Computed values

| Crystal | Symmetry | Case | Functional | Calculated bandgap [eV] | experiment |
|---|---|---|---|---|---|
| hexagonal Ba₂InSiZn₂ | No. 187 | - | PBEsol | 0.00 | - |
| cuprite (copper(I) oxide) | - | -1.5% uniaxial strain along [110] | B3LYP | 2.48 | unstrained Cu2O (Pn-3m): band gap = 2.1 eV (direct) |
| 3R-tungsten disulfide | - | -0.5% uniaxial strain along [11-20] | HSE06+D3(BJ) | 1.60 | unstrained WS2 (3R, R3m): optical gap = 2.07 eV |
| SrCa2Sb2 | P-3m1 | - | r²SCAN | 1.54 | - |
| trigonal Ir₂Rh | No. 164 | - | PBEsol+DMFT | 0.00 | - |
| δ-tungsten carbide | - | +2.4% uniaxial strain along [0001] | PBEsol | 0.00 | unstrained WC (P-6m2): band gap = 0 eV (a metal, no gap) |
| trigonal Ca₂CdO₃ | No. 164 | on the lattice of Sr2CdO3 | HSE06 | 3.06 | - |
| orthorhombic CdSSe₂Sn₃Te | No. 38 | - | HISS+SOC | 0.00 | - |